r2SCAN+rVV10 run on MnPSe3 [R-3] finished: density = 4.58 g/cm³, energy above competing phases = -61 meV/atom, cohesive energy = 3.53 eV/atom